First-principles data

formula & symmetry & case & method & electronic density of states near the Fermi level (within about 0.2 eV) [states/eV per atom] & spin polarization near E$_{F}$ [%] & max. atomic spin moment m$_{s}$ [μB] \\
\hline
alpha-Co (0001) surface & P6$_{3}$/mmc & 15.8 Å slab & PBE & 0.825 & -63.91 & 1.795 \\